Computed values

[r²SCAN] baddeleyite-type titanium dioxide (space group P21/c), +1.5% (001) biaxial strain: calculated band gap = 2.71 eV; vs measured: unstrained TiO2 (phase not stated): band gap = 3.2 eV
[HSE06] Ba2SnO4 (space group P21/m): calculated band gap = 4.43 eV